Relaxed structures from a DFT study of interstitial F at the P core of the 90° Shockley partial in InP (F-43m)

They can include metastable forms and reference structures, such as a clean host or a free molecule. Learned potentials proposed many of the starting structures, and made any amorphous part.

The defect in the dipole's cell (FIn288P288, charge -1), relaxed in r2SCAN:
577
Lattice="20.4103 -20.5032 0.021 22.9027 20.5032 -0.0398 0 0 16.707" pbc="T T T"
P 16.275 -14.096 0.015
In 18.694 -13.241 0.012
P 11.416 -10.673 0.028
P 18.672 -10.678 0.006
In 8.951 -6.368 0.019
In 30.685 -6.442 0.022
P 30.783 -3.907 -0.003
P 37.685 -3.929 0.013
P 8.852 -3.812 0.018
In 3.963 -2.978 0.011
In 1.11 0.426 0.009
In 8.186 0.407 0.035
P 36.871 2.926 0.011
In 39.278 3.846 -0.017
In 17.376 3.904 -0.011
P 17.439 6.447 -0.001
P 24.6 6.419 -0.011
P 31.88 6.366 0.042
In 34.306 7.242 0.002
In 19.831 7.283 -0.01
In 27.023 7.261 -0.005
P 12.645 9.794 -0.02
P 19.84 9.833 0.001
P 27.053 9.824 -0.006
In 15.033 10.648 0.027
In 22.234 10.694 -0.01
In 29.472 10.683 0.01
P 29.44 13.247 -0.011
P 22.181 13.251 -0.012
In 17.382 14.032 -0.001
In 24.585 14.105 -0.018
P 24.455 16.661 -0.032
In 19.63 17.493 -0.024
P 3.536 -0.44 0.071
In 31.859 3.785 0.113
P 14.991 13.196 0.083
In 33.137 -2.902 0.246
In 14.545 0.594 0.191
P 34.196 -0.554 1.084
In 12.056 0.596 1.46
P 12.754 -3.72 1.928
P 36.223 -0.607 1.888
In 12.672 -6.298 2.031
P 30.1 -0.498 1.983
P 22.96 -0.427 2.044
In 25.412 0.437 1.961
P 11.424 3.039 2.011
In 6.754 3.897 2.032
In 13.786 3.943 2.042
In 9.065 7.284 2.026
P 17.619 -17.508 2.102
In 20.029 -16.65 2.102
P 19.91 -14.095 2.097
P 27.082 -14.06 2.065
In 15.025 -13.27 2.106
In 22.317 -13.241 2.092
P 15.035 -10.688 2.097
P 22.284 -10.684 2.087
P 29.449 -10.678 2.071
In 31.861 -9.893 2.085
In 10.214 -9.765 2.12
In 17.462 -9.824 2.096
In 24.684 -9.819 2.085
P 31.849 -7.359 2.087
P 17.518 -7.257 2.098
P 24.721 -7.264 2.081
P 10.231 -7.177 2.106
In 19.945 -6.403 2.088
In 27.122 -6.414 2.076
P 27.233 -3.858 2.062
P 5.223 -3.815 2.111
P 20.103 -3.842 2.09
In 36.524 -3.148 2.137
In 22.531 -2.966 2.067
In 29.639 -3.038 2.062
In 7.646 -2.914 2.144
In 15.281 -2.928 2.055
P 15.907 -0.441 2.111
In 4.785 0.431 2.135
In 18.279 0.426 2.098
In 40.856 0.446 2.051
P 4.39 2.977 2.074
P 18.506 2.984 2.075
P 25.712 2.989 2.05
In 35.53 3.701 2.098
In 28.172 3.81 2.054
In 20.899 3.854 2.073
P 35.508 6.309 2.079
P 21.004 6.411 2.079
P 28.244 6.384 2.076
P 13.839 6.477 2.076
In 30.675 7.239 2.134
In 16.241 7.271 2.086
In 23.405 7.28 2.078
P 16.239 9.817 2.107
P 23.435 9.84 2.081
P 30.704 9.823 2.099
In 18.632 10.663 2.091
In 25.846 10.698 2.08
P 18.582 13.213 2.095
P 25.811 13.26 2.075
In 20.966 14.087 2.08
In 28.227 14.128 2.08
P 20.837 16.642 2.066
In 23.223 17.51 2.056
P 22.851 20.057 2.055
In 34.216 -6.483 2.213
P 7.239 -0.376 2.254
P 33.019 2.896 2.255
P 34.139 -3.947 2.359
In 32.424 0.388 2.644
P 12.319 -0.419 3.851
In 28.853 0.418 3.992
In 26.098 -2.982 4.145
In 11.645 -2.884 4.087
P 26.458 -0.437 4.109
P 39.63 -0.436 4.103
In 37.183 0.456 4.068
P 14.922 2.973 4.115
P 7.874 3.105 4.143
In 39.293 3.849 4.147
In 10.265 3.939 4.11
In 24.506 3.855 4.139
P 10.255 6.481 4.116
P 24.438 16.648 4.149
P 21.226 -17.519 4.19
In 23.626 -16.66 4.188
P 16.28 -14.095 4.189
P 23.505 -14.106 4.181
In 18.699 -13.242 4.184
In 25.9 -13.249 4.171
P 11.42 -10.68 4.2
P 18.678 -10.683 4.18
P 25.854 -10.698 4.171
In 28.251 -9.867 4.163
In 13.833 -9.768 4.176
In 21.092 -9.828 4.175
P 21.141 -7.27 4.172
P 28.25 -7.327 4.166
P 13.861 -7.183 4.153
In 30.664 -6.584 4.177
In 16.312 -6.364 4.182
In 23.546 -6.399 4.165
In 9.03 -6.236 4.197
P 30.645 -4.063 4.151
P 37.717 -3.925 4.228
P 16.433 -3.801 4.186
P 23.69 -3.844 4.157
P 9.066 -3.63 4.202
In 3.939 -2.99 4.19
In 18.901 -2.964 4.17
P 3.543 -0.447 4.18
P 19.363 -0.432 4.225
In 1.139 0.434 4.161
In 14.716 0.401 4.188
In 21.795 0.436 4.158
P 29.356 2.945 4.174
P 22.087 2.988 4.155
P 36.859 2.99 4.176
In 17.31 3.834 4.155
P 17.405 6.393 4.173
P 24.615 6.42 4.157
P 31.876 6.357 4.248
In 19.801 7.25 4.167
In 34.308 7.234 4.169
In 12.652 7.289 4.165
In 27.035 7.279 4.157
P 12.64 9.826 4.17
P 19.825 9.805 4.175
P 27.079 9.85 4.163
In 15.045 10.627 4.203
In 22.22 10.677 4.17
In 29.5 10.736 4.176
P 15.018 13.166 4.249
P 22.173 13.235 4.167
P 29.508 13.318 4.162
In 17.395 14.03 4.199
In 24.574 14.093 4.161
In 19.644 17.52 4.151
In 31.847 3.774 4.332
In 8.36 0.587 4.384
In 32.936 -3.116 4.467
P 32.253 -0.633 5.133
In 10.846 0.588 5.65
P 30.165 -0.633 5.927
P 27.191 -3.894 6.248
P 20.105 -3.847 6.248
In 29.588 -3.127 6.225
In 22.529 -2.975 6.246
P 36.143 -0.497 6.161
P 22.949 -0.437 6.246
In 40.855 0.436 6.184
In 25.355 0.461 6.217
P 11.431 3.037 6.173
P 18.482 2.98 6.248
P 25.686 3.007 6.241
In 20.889 3.84 6.239
In 13.821 3.857 6.219
In 28.127 3.858 6.228
P 13.834 6.413 6.234
In 9.065 7.278 6.218
In 23.402 7.267 6.245
P 25.801 13.243 6.247
In 28.216 14.105 6.246
P 20.841 16.649 6.242
In 23.228 17.52 6.24
P 22.876 20.072 6.216
P 17.604 -17.515 6.28
In 20.02 -16.659 6.278
P 19.903 -14.101 6.276
P 27.081 -14.065 6.273
In 15.07 -13.221 6.277
In 22.311 -13.249 6.271
P 15.052 -10.654 6.261
P 22.277 -10.69 6.267
P 29.449 -10.679 6.255
In 31.853 -9.874 6.283
In 10.217 -9.766 6.286
In 17.478 -9.813 6.266
In 24.677 -9.827 6.256
P 17.529 -7.254 6.256
P 24.707 -7.274 6.257
P 31.846 -7.336 6.291
P 10.231 -7.178 6.282
In 19.953 -6.402 6.258
In 27.111 -6.447 6.256
In 12.672 -6.299 6.265
P 5.202 -3.845 6.269
P 12.742 -3.715 6.269
In 36.51 -3.047 6.284
In 7.613 -2.921 6.268
In 15.249 -2.912 6.297
P 6.992 -0.433 6.318
In 4.624 0.425 6.305
In 18.119 0.434 6.298
P 4.38 2.983 6.263
In 35.639 3.849 6.297
In 6.754 3.888 6.259
P 20.998 6.401 6.253
P 28.23 6.42 6.256
P 35.554 6.41 6.265
In 16.227 7.25 6.264
In 30.66 7.274 6.307
P 16.237 9.799 6.289
P 23.432 9.827 6.255
P 30.699 9.847 6.273
In 18.633 10.642 6.268
In 25.843 10.683 6.251
P 18.595 13.191 6.276
In 20.972 14.091 6.256
In 34.238 -6.523 6.361
P 15.659 -0.375 6.412
P 33.221 2.942 6.431
P 34.192 -3.982 6.471
In 33.85 0.46 6.816
P 10.576 -0.436 8.027
In 29.107 0.439 8.136
P 26.622 -0.427 8.236
In 37.357 0.398 8.205
In 25.893 -13.2 8.346
P 25.872 -10.652 8.347
In 28.277 -9.818 8.341
P 28.303 -7.265 8.346
P 13.893 -7.23 8.33
In 16.333 -6.395 8.35
In 23.546 -6.397 8.347
P 30.781 -3.868 8.35
P 16.483 -3.842 8.342
P 23.692 -3.837 8.338
In 18.929 -2.985 8.344
In 26.1 -2.957 8.327
In 11.272 -2.904 8.261
P 19.359 -0.451 8.335
P 39.749 -0.453 8.3
In 21.762 0.442 8.313
P 7.932 2.982 8.324
P 22.069 2.99 8.333
P 29.385 2.982 8.293
P 15.002 3.106 8.331
In 10.293 3.894 8.274
In 17.376 3.904 8.343
In 24.486 3.866 8.328
In 39.289 3.851 8.34
P 10.253 6.441 8.298
P 24.597 6.422 8.341
In 12.655 7.25 8.321
In 19.832 7.28 8.346
In 27.018 7.269 8.347
P 12.647 9.79 8.334
P 27.052 9.83 8.347
In 22.236 10.692 8.346
P 22.183 13.249 8.347
P 29.44 13.248 8.344
In 24.587 14.103 8.339
P 24.458 16.659 8.328
In 19.638 17.493 8.334
P 21.217 -17.521 8.37
In 23.614 -16.657 8.368
P 16.277 -14.092 8.37
P 23.509 -14.098 8.36
In 18.697 -13.238 8.366
P 11.415 -10.666 8.382
P 18.673 -10.677 8.36
In 13.841 -9.8 8.357
In 21.089 -9.823 8.355
P 21.136 -7.262 8.352
In 8.952 -6.367 8.374
In 30.705 -6.431 8.368
P 37.694 -3.929 8.363
P 8.853 -3.812 8.372
In 3.966 -2.979 8.368
P 3.541 -0.441 8.432
In 1.118 0.428 8.378
In 8.188 0.407 8.389
P 36.877 2.935 8.365
P 17.438 6.448 8.354
P 31.878 6.369 8.39
In 34.304 7.253 8.356
P 19.841 9.83 8.359
In 15.04 10.63 8.381
In 29.472 10.685 8.366
P 15.003 13.176 8.438
In 17.388 14.027 8.355
In 14.547 0.593 8.546
In 31.863 3.789 8.457
In 33.186 -3.09 8.627
P 33.933 -0.619 9.238
In 12.057 0.595 9.814
P 35.99 -0.628 10.124
P 12.754 -3.72 10.283
P 30.026 -0.493 10.283
In 25.369 0.449 10.32
P 27.081 -14.06 10.419
In 22.315 -13.241 10.447
P 22.283 -10.684 10.441
P 29.446 -10.68 10.425
In 31.857 -9.898 10.436
In 24.683 -9.82 10.439
P 31.842 -7.363 10.44
P 24.72 -7.265 10.433
In 19.942 -6.405 10.442
In 27.121 -6.418 10.43
In 12.672 -6.299 10.386
P 27.225 -3.861 10.412
P 20.096 -3.844 10.444
In 22.522 -2.969 10.424
In 29.623 -3.035 10.433
In 15.281 -2.928 10.41
P 22.932 -0.427 10.396
In 40.836 0.443 10.418
P 4.392 2.977 10.43
P 11.425 3.038 10.364
P 18.506 2.984 10.431
P 25.705 2.995 10.402
In 35.533 3.711 10.447
In 28.161 3.83 10.408
In 6.755 3.897 10.386
In 13.787 3.942 10.396
In 20.9 3.852 10.43
P 35.502 6.313 10.432
P 21.005 6.409 10.436
P 28.239 6.398 10.428
P 13.839 6.476 10.43
In 9.064 7.282 10.38
In 16.242 7.27 10.444
In 23.405 7.278 10.435
P 23.436 9.838 10.437
In 18.632 10.663 10.447
In 25.847 10.696 10.437
P 25.812 13.258 10.431
In 20.966 14.086 10.436
In 28.228 14.127 10.436
P 20.836 16.642 10.425
In 23.222 17.511 10.413
P 22.836 20.057 10.414
P 17.618 -17.509 10.461
In 20.028 -16.65 10.459
P 19.908 -14.095 10.452
In 15.022 -13.271 10.46
P 15.033 -10.689 10.451
In 10.214 -9.766 10.477
In 17.46 -9.826 10.45
P 17.515 -7.259 10.452
P 10.231 -7.178 10.461
P 5.225 -3.816 10.467
In 36.507 -3.142 10.464
In 7.649 -2.915 10.499
P 15.908 -0.442 10.467
In 4.792 0.432 10.492
In 18.281 0.426 10.455
In 30.677 7.233 10.491
P 16.239 9.816 10.471
P 30.705 9.818 10.454
P 18.58 13.215 10.454
In 34.222 -6.537 10.574
P 7.244 -0.376 10.609
P 33.019 2.896 10.591
P 34.16 -4.003 10.75
In 32.323 0.426 10.937
P 12.321 -0.419 12.206
In 28.804 0.427 12.314
In 11.646 -2.884 12.442
P 39.546 -0.44 12.433
In 37.044 0.405 12.407
P 21.227 -17.519 12.543
In 23.627 -16.66 12.542
P 16.266 -14.113 12.542
P 23.505 -14.106 12.535
In 18.687 -13.253 12.538
In 25.9 -13.249 12.525
P 18.672 -10.692 12.533
P 25.853 -10.698 12.525
In 28.25 -9.867 12.518
In 13.83 -9.774 12.532
In 21.086 -9.833 12.529
P 21.137 -7.274 12.524
P 28.248 -7.327 12.519
P 13.859 -7.188 12.508
In 30.661 -6.582 12.533
In 16.31 -6.368 12.537
In 23.543 -6.403 12.519
P 30.646 -4.064 12.503
P 16.432 -3.804 12.542
P 23.685 -3.847 12.509
In 3.939 -2.99 12.544
In 18.9 -2.966 12.528
In 26.093 -2.985 12.501
P 3.543 -0.447 12.532
P 26.422 -0.437 12.454
In 1.139 0.433 12.511
In 14.717 0.4 12.544
In 21.796 0.434 12.525
P 29.344 2.945 12.513
P 14.923 2.973 12.47
P 22.088 2.986 12.512
P 36.829 2.956 12.523
P 7.875 3.105 12.496
In 17.311 3.834 12.511
In 39.268 3.827 12.5
In 10.266 3.939 12.463
In 24.508 3.852 12.501
P 17.405 6.393 12.53
P 24.616 6.417 12.514
P 10.256 6.481 12.469
In 19.802 7.25 12.523
In 34.302 7.222 12.53
In 12.653 7.29 12.518
In 27.036 7.277 12.519
P 12.639 9.828 12.523
P 19.825 9.806 12.53
P 27.08 9.848 12.52
In 22.22 10.676 12.525
In 29.501 10.732 12.532
P 22.173 13.233 12.522
P 29.509 13.314 12.517
In 17.382 14.047 12.547
In 24.574 14.092 12.516
P 24.439 16.647 12.504
In 19.628 17.525 12.5
P 11.418 -10.689 12.555
In 9.031 -6.238 12.552
P 37.695 -3.903 12.569
P 9.068 -3.631 12.557
P 19.364 -0.434 12.584
P 31.875 6.332 12.601
In 15.043 10.632 12.567
P 15.009 13.171 12.631
In 8.363 0.588 12.738
In 31.845 3.74 12.703
In 32.921 -3.072 12.809
P 32.25 -0.579 13.347
In 10.848 0.589 14.005
P 30.158 -0.627 14.177
In 40.827 0.43 14.506
P 11.432 3.038 14.528
P 17.595 -17.52 14.627
In 20.012 -16.663 14.628
P 19.898 -14.105 14.628
P 27.081 -14.066 14.627
In 22.307 -13.251 14.623
In 15.052 -13.242 14.63
P 15.045 -10.67 14.615
P 22.275 -10.692 14.62
P 29.448 -10.68 14.609
In 31.853 -9.87 14.635
In 10.217 -9.771 14.641
In 17.471 -9.822 14.62
In 24.674 -9.827 14.609
P 17.527 -7.261 14.61
P 24.707 -7.274 14.609
P 31.836 -7.335 14.648
P 10.231 -7.183 14.636
In 19.952 -6.406 14.612
In 27.11 -6.44 14.609
In 12.671 -6.302 14.619
P 20.107 -3.85 14.603
P 27.203 -3.889 14.595
P 5.202 -3.845 14.622
P 12.742 -3.717 14.624
In 29.609 -3.119 14.593
In 22.533 -2.978 14.604
In 36.492 -3.046 14.643
In 7.613 -2.921 14.622
P 36.071 -0.516 14.552
P 22.964 -0.44 14.607
In 25.379 0.451 14.598
P 4.381 2.982 14.616
P 18.483 2.978 14.603
P 25.692 2.999 14.598
In 20.891 3.839 14.596
In 28.137 3.841 14.592
In 6.755 3.887 14.612
In 13.821 3.859 14.573
P 13.833 6.415 14.588
P 20.999 6.4 14.607
P 28.234 6.406 14.612
P 35.54 6.369 14.618
In 9.065 7.278 14.57
In 16.226 7.253 14.62
In 23.403 7.265 14.601
P 16.235 9.802 14.65
P 23.433 9.826 14.609
P 30.7 9.838 14.626
In 18.63 10.651 14.618
In 25.844 10.681 14.607
P 18.587 13.201 14.623
P 25.802 13.241 14.601
In 20.966 14.094 14.606
In 28.216 14.104 14.599
P 20.832 16.651 14.588
In 23.219 17.521 14.588
P 22.858 20.072 14.551
In 34.21 -6.474 14.729
In 15.249 -2.913 14.652
P 6.993 -0.433 14.67
In 4.625 0.424 14.655
In 18.122 0.432 14.656
In 35.591 3.793 14.656
In 30.664 7.262 14.66
P 34.155 -3.929 14.834
P 15.66 -0.376 14.767
P 33.178 2.868 14.811
In 33.71 0.339 15.307
F 32.118 -1.042 16.198
P 10.575 -0.437 16.381
In 29.237 0.391 16.47
In 37.378 0.396 16.541
In 11.271 -2.904 16.614
P 39.77 -0.454 16.637
P 26.69 -0.433 16.597
In 10.292 3.895 16.627
P 21.213 -17.523 16.718
In 23.61 -16.66 16.719
P 23.506 -14.101 16.712
In 25.89 -13.205 16.699
P 25.865 -10.658 16.7
In 13.841 -9.804 16.709
In 21.088 -9.823 16.708
In 28.269 -9.826 16.694
P 21.138 -7.262 16.706
P 28.288 -7.278 16.7
P 13.894 -7.233 16.683
In 16.334 -6.397 16.703
In 23.549 -6.396 16.7
P 16.486 -3.843 16.696
P 23.705 -3.836 16.692
In 18.932 -2.986 16.698
In 26.116 -2.951 16.677
P 19.368 -0.452 16.691
In 21.774 0.438 16.673
P 7.932 2.982 16.677
P 22.073 2.988 16.688
P 29.397 2.955 16.653
P 15.001 3.107 16.684
In 24.492 3.862 16.684
P 10.253 6.442 16.652
In 12.654 7.253 16.675
